Computed values

compound, system, theory, remark, quadrupole coupling C_Q of ¹⁷O [MHz]
a-InGaZnO4 obtained at a quenching rate of 270 K ps⁻¹, "O atom (bonded to 2 Ga and 1 Zn; 3.68 Å from the defect) at an O vacancy (charge +2; the missing O was bonded to 2 Ga and 1 Zn; nearest metals Ga at 2.1 Å, Ga at 2.7 Å, Zn at 2.7 Å, Ga at 3.4 Å and Zn at 3.9 Å)", HSE06 on r²SCAN geometries, such values missed their lab check; a learned potential made the glass, 4.59